{"compound": "Mn2Al5", "space_group": "P4/mbm", "system": "Zn substituting for Mn, 12.5% Zn", "method": "PBE", "average DOS within approximately ±0.4 eV of the Fermi level [states/eV per atom]": 0.489, "spin polarization around the Fermi energy [%]": -13.66, "total magnetic moment per cell [μ_B]": 12.27, "maximum local spin moment [μ_B]": 1.995}
{"compound": "Fe8CN", "space_group": "Fm-3m", "system": "neutral C-on-N antisite, 40-atom cell", "method": "PBE", "average DOS within approximately ±0.4 eV of the Fermi level [states/eV per atom]": 1.074, "spin polarization around the Fermi energy [%]": -37.23, "total magnetic moment per cell [μ_B]": 70.03, "maximum local spin moment [μ_B]": 3.043}